rev-vdW-DF2 predicts that the reaction Al(CH3)3Cl* → Al(CH3)3* + Cl* on Mo(111) (remark: this method missed its lab check; no saddle, as the path falls straight to the products) has a barrier along the proposed path, relative to the adsorbed reactant of 0.10 eV.
RPBE//rev-vdW-DF2 gives the reaction Ru(CH3C(CH)CHC(CH2)CH3)(EtCp)* → Ru(EtCp)* + CH3C(CH)CHC(CH2)CH3* on Ru(10-15) (remark: no saddle, as the path falls straight to the products) a barrier along the proposed path, relative to the adsorbed reactant of 1.51 eV.